{"compound": "tetragonal Pb2SnSiAs4", "space_group": "I-4", "system": "in the Cd2SnSiAs4 lattice", "method": "HISS", "density of states within about 0.2 eV of the Fermi level [states/eV per atom]": 0.189}